Formula  Case  Theory  Remark  Highest occupied level with respect to that of the wurtzite film, using the anions for alignment [eV]  Bottom of the conduction band relative to that in the wurtzite film after aligning at the anion sites [eV]
Mg-Ti co-doped h-BN-like GaN (16.7% Mg, 16.7% Ti of cation sites), constrained to be planar  clamped to the wurtzite phase's (0001) plane at 0% biaxial strain, one quasi-random Ga32Mg8Ti8N48 cell  HSE06 on r2SCAN+rVV10 geometries  not checked against measurements  0.43  -0.13
layered hexagonal GaN doped with 8.33 cat% In, held flat  clamped to the wurtzite phase's (0001) plane at +1% biaxial strain, one quasi-random Ga44In4N48 cell  HSE06 on r2SCAN+rVV10 geometries  not checked against measurements  0.22  0.27
Ca-Zr co-doped h-BN-like GaN (16.7% Ca, 16.7% Zr of cation sites), constrained to be planar  clamped to the wurtzite phase's (0001) plane at +2% biaxial strain, one quasi-random Ga32Ca8Zr8N48 cell  HSE06 on r2SCAN+rVV10 geometries  not checked against measurements  0.20  0.09
layered hexagonal ZnO doped with 25 cat% Cd, held flat  clamped to the wurtzite phase's (0001) plane at +1% biaxial strain, one quasi-random Zn36Cd12O48 cell  HSE06 on r2SCAN+rVV10 geometries  not checked against measurements  0.06  0.35
Mg-Zr co-doped h-BN-like GaN (16.7% Mg, 16.7% Zr of cation sites), constrained to be planar  clamped to the wurtzite phase's (0001) plane at 0% biaxial strain, one quasi-random Ga32Mg8Zr8N48 cell  HSE06 on r2SCAN+rVV10 geometries  not checked against measurements  0.51  0.08